MS1 predicts that Ta3W3Au2 (space group R32) (1 + 1 superlattice) (remark: doubtful: it includes the strain energy of another functional's geometry) has a formation enthalpy of 0.1 eV/atom.
MN12-SX gives InGaBiAs (space group P-4m2) (2 + 2 superlattice) a computed Eg of 0.0 eV.
HSE predicts that SnBiSe3 (space group P21/m) (remark: doubtful: it includes the strain energy of another functional's geometry) has a formation enthalpy of -0.3 eV/atom.
GGA-PBEsol predicts that FeCo2Ir2ZnGa2 (space group P4mm) (1 + 1 superlattice) has a formation enthalpy of -0.3 eV/atom.